Simulation summary

HSE06@PBE run on Zn2TeSe (space group P-4m2), +1% biaxial strain in the (100) plane finished: calculated band gap = 1.58 eV [observed: unstrained ZnSe0.5Te0.5 (alloy, F-43m): band gap 2.12 eV]
PET-MAD-S 1.6+D3(BJ) (machine-learned potential) run on HfSi3O8 (space group Fmm2) finished: volume = 20.2 Å^3/atom
PBE run on ordered In0.5Ga0.25Al0.25N (space group P3m1) (remark: doubtful: it includes the strain energy of another functional's geometry) finished: formation energy from the elements = -0.33 eV per atom
PW91 run on Bi2Se (space group P-3m1) (remark: doubtful) finished: DOS within ~0.4 eV of EF = 0.469 states/eV per atom
r2SCAN run on FeTiBi2O6 (space group Amm2) finished: effective mass of electrons = 0.55 m₀
PW91 run on SnAuLi2 (space group F-43m) finished: formation energy from the elements = -0.55 eV per atom
PBE+U run on MnPbCO4 (space group Pnma) finished: formation energy from the elements = -1.86 eV per atom
LDA run on SnCrF6 (space group R-3), in the CuSnF6 lattice finished: DOS within ~0.2 eV of EF = 0.485 states/eV per atom, electron spin polarization in an energy window around EF = 11.13 %, largest local spin magnetic moment μ_spin = 2.808 μ_B
PBE+U run on ordered CuIn0.5Ga0.5O2 (space group P2/m) finished: effective mass of electrons = 0.41 m₀
TPSS run on ordered AlP0.8As0.2 (space group I-4), in the Al5P4Sb lattice finished: calculated Eg (direct) = 2.101 eV
PBE+SOC run on AgCdInSb2 (space group Cmc21), +2% biaxial strain in the (001) plane finished: calculated band gap = 0.00 eV
PET-MAD-S 1.6 (machine-learned potential) run on Al3Hg (space group P-6m2) finished: formation energy from the elements = 0.16 eV per atom